Calculated properties

Q: What does HISS give for Cu2In (Fd-3m) (remark: without LO-TO splitting)?
A: The top optical phonon is 286 cm-1.

Q: What does PBEsol give for Ba3PtO4 (I4/mmm) (-0.5% biaxial strain in the (001) plane) (remark: without LO-TO splitting)?
A: The top optical phonon is 640 cm-1.

Task: estimate the r2SCAN result for V2O (P-3m1) (remark: without LO-TO splitting).
Answer: top optical phonon 499 cm-1

Task: estimate the HSE06 result for CsRb2BiF6 (R3) (remark: without LO-TO splitting).
Answer: top optical phonon 424 cm-1